Calculations on a Rh dopant on a Sr site (Rh_Sr) in tausonite (SrTiO3) with r²SCAN (remark: the spin is unsure) yield a no. of unpaired electrons for defect charge +3 of 0.0, a no. of unpaired electrons for defect charge +2 of 1, a no. of unpaired electrons for defect charge +1 of 0.0, a no. of unpaired electrons for defect charge 0 of 1, a no. of unpaired electrons for defect charge -1 of 0.0 and an on-site magnetic moment of Rh in the +2 charge state, integrated over the PAW sphere of 0.67 Bohr magnetons.
With r²SCAN, we obtain for a Nb dopant on a Zn site (Nb_Zn) in cubic ordered Mg0.25Zn0.75Se (P-43m) (alloy with an ordered atomic arrangement) (remark: the spin is unsure) a no. of unpaired electrons for defect charge +3 of 0.0, a no. of unpaired electrons for defect charge +2 of 1, a no. of unpaired electrons for defect charge +1 of 2, a no. of unpaired electrons for defect charge 0 of 3, an on-site magnetic moment of Nb in the +2 charge state, integrated over the PAW sphere of 0.76 Bohr magnetons and an on-site magnetic moment of Nb in the +1 charge state, integrated over the PAW sphere of 1.45 Bohr magnetons.